r²SCAN on HSE06 geometries run on 4H-SiC, vanadium at the silicon position adjacent to interstitial hydrogen, 4H polytype, charge 0, spin 1, on the quasi-cubic site of Si, about Cs symmetry, nucleus: H with 1 C at 1.11 Å and 1 V at 1.74 Å, part of the defect, 1.74 Å from the atom with the most spin finished: ¹H isotropic hyperfine coupling constant = -1.36 MHz, electron–nuclear dipolar coupling A_dip of ¹H (A∥ = A_iso + 2A_dip) = 14.4 MHz, site spin magnetisation (Voronoi-cell integration) = 0.087 electrons
r²SCAN on HSE06 geometries run on HfZrO4 (space group Pc), Sc on Hf's site next to interstitial H, polar orthorhombic phase, Hf and Zr in alternate (001) planes, charge +1, spin 1/2, about C1 symmetry, nucleus: H with 1 O at 0.98 Å, 1 Sc at 2.28 Å and 1 Zr at 2.49 Å, part of the defect, 3.14 Å from the atom with the most spin finished: ¹H isotropic hyperfine coupling constant = -0.31 MHz, electron–nuclear dipolar coupling A_dip of ¹H (A∥ = A_iso + 2A_dip) = 1.75 MHz, site spin magnetisation (Voronoi-cell integration) = 0.000 electrons